First-principles data

Crystal; Symmetry; System; Theory; Result
Nb₅Se₄; I4/m; (110)-oriented surface; RPBE; "energy of hydrogen adsorption with the revised Perdew–Burke–Ernzerhof (RPBE) functional 0.19 eV; E_ads of OH (RPBE) -0.52 eV; DFT-RPBE adsorption energy of atomic hydrogen minus that of OH 0.71 eV"
IrKS₂; R3̄m; -; HSE06 hybrid DFT; "calculated direct gap E_g^dir 2.50 eV; calculated band gap in the presence of spin-orbit coupling 2.35 eV"
InPtLu; P6̄2m; -; r2SCAN meta-GGA; compression modulus 118 GPa
InZn₂PN₄; Pmn2₁; (010)-oriented surface; r2SCAN meta-GGA; ionization energy 5.18 eV